| Crystal | Space group | System | Method | Remark | Result | observed |
|---|---|---|---|---|---|---|
| monoclinic Ge8Bi2AsP3 | Pm | - | HSE06 hybrid DFT | - | theoretical band gap 0.00 eV | - |
| Co2Ge | Pnma | +1.6% uniaxial strain along [010] | DFT (PBEsol) | - | theoretical band gap 0.00 eV | unstrained Co2Ge (hexagonal, P63/mmc): band gap 0 eV (metallic, no gap) |
| rhombohedral potassium gold phosphide (K5AuP2) | R-3m | - | DFT (PBEsol) | without LO-TO splitting | highest zone-center phonon 309 cm⁻¹ | - |
| monoclinic Hf2N2O | C2/m | (001) in-plane biaxial strain of -2% | DFT (PBEsol) | - | hole mass (harmonic mean over directions) 0.827 m_e; energy relative to the unstrained cell 13.40 meV/atom; mean in-plane stress, positive in tension -9.320 GPa | - |